{"compound": "clean Ta(110) single-crystal surface", "system": "ordered monolayer of the phosphonic acid C8H19O3P (R-PO(OH)2 → RPO3H* + ½ H2, R = octyl), molecular coverage 5.21 nm⁻², 2 per periodic cell", "method": "r2SCAN+rVV10 on rev-vdW-DF2 geometries", "remark": "not checked against measurements", "average reaction energy per adsorbate (uncoated surface and gas as reference, negative = favourable) [eV]": -3.70, "work function of the bare surface [eV]": 5.00}
{"compound": "bare (100) surface of TiN", "system": "ordered monolayer of the phosphonic acid C2H7O3P (R-PO(OH)2 → RPO3H* + ½ H2, R = ethyl), molecular coverage 3.2 nm⁻², 2 per periodic cell", "method": "optB88-vdW on rev-vdW-DF2 geometries", "remark": "not checked against measurements", "average reaction energy per adsorbate (uncoated surface and gas as reference, negative = favourable) [eV]": -3.49}
{"compound": "clean Cu(100) single-crystal surface", "system": "ordered monolayer of the phosphonic acid C18H39O3P (R-PO(OH)2 → RPO3H* + ½ H2, R = octadecyl), molecular coverage 4.51 nm⁻², 2 per periodic cell", "method": "rev-vdW-DF2", "remark": "not checked against measurements", "average reaction energy per adsorbate (uncoated surface and gas as reference, negative = favourable) [eV]": -3.20, "monolayer formation energy per unit area from the uncoated surface and the gas (negative if favourable) [eV/nm²]": -14.4, "work function of the bare surface [eV]": 4.81}
{"compound": "bare (111) surface of Cu2O", "system": "ordered monolayer of the thiol C12H26S (R-SH → RS* + H*, R = dodecyl, H* on a surface anion), molecular coverage 4.84 nm⁻², 3 per periodic cell", "method": "BEEF-vdW on rev-vdW-DF2 geometries", "remark": "not checked against measurements; a non-stoichiometric surface may be more stable; the molecules pull a cation off the surface, and may etch it", "average reaction energy per adsorbate (uncoated surface and gas as reference, negative = favourable) [eV]": -2.13}
{"compound": "clean Au(111) single-crystal surface", "system": "ordered monolayer of the phosphonic acid C6H7O3P (R-PO(OH)2 → RPO3H* + ½ H2, R = phenyl), molecular coverage 3.43 nm⁻², 1 per periodic cell", "method": "BEEF-vdW on rev-vdW-DF2 geometries", "remark": "not checked against measurements; without the herringbone reconstruction", "average reaction energy per adsorbate (uncoated surface and gas as reference, negative = favourable) [eV]": -0.26, "work function of the bare surface [eV]": 5.35}
{"compound": "bare α-Al2O3(0001)", "system": "ordered monolayer of the sulfonic acid C12H26O3S (R-SO3H → RSO3* + H*, R = dodecyl, H* on a surface anion), 3.41 molecules per nm², 2 per cell", "method": "optB88-vdW on rev-vdW-DF2 geometries", "remark": "not checked against measurements", "average reaction energy per adsorbate (uncoated surface and gas as reference, negative = favourable) [eV]": -4.39}
{"compound": "clean Ru(0001) single-crystal surface", "system": "ordered monolayer of the carboxylic acid C13H23F3O2 (R-COOH → RCOO* + ½ H2, R = 12,12,12-trifluorododecyl), molecular coverage 3.97 nm⁻², 1 per periodic cell", "method": "BEEF-vdW on rev-vdW-DF2 geometries", "remark": "not checked against measurements", "average reaction energy per adsorbate (uncoated surface and gas as reference, negative = favourable) [eV]": -1.90, "work function of the bare surface [eV]": 5.23}
{"compound": "bare wurtzite ZnO(10-10)", "system": "ordered monolayer of the thiol C10H5F17S (R-SH → RS* + H*, R = 1H,1H,2H,2H-perfluorodecyl, H* on a surface anion), molecular coverage 2.39 nm⁻², 2 per periodic cell", "method": "optB88-vdW on rev-vdW-DF2 geometries", "remark": "not checked against measurements", "average reaction energy per adsorbate (uncoated surface and gas as reference, negative = favourable) [eV]": -3.11}